| crystal | space group | system | theory | magnetic moment [μB per atom] |
|---|---|---|---|---|
| ordered Mn3Ga0.5Al0.5 | Cmmm, No. 65 | +0.8% equibiaxial strain in (001) | PBEsol | 0.39 |